Simulation summary

Formula  Space group  Method  RbAuC2N2–RbAgC2N2 mixing energy (R-3 endmembers as reference) [meV atom⁻¹]
triclinic Rb3Ag2AuC6N6  P-1, No. 2  revPBE  -0.645